DFT results

optB88-vdW//rev-vdW-DF2 run on CH(ad) + O(ad) → C(ad) + OH(ad) on (0001)-oriented Ru (remark: the same calculation in rev-vdW-DF2 missed its lab check) finished: E_a relative to separately adsorbed reactants = 1.98 eV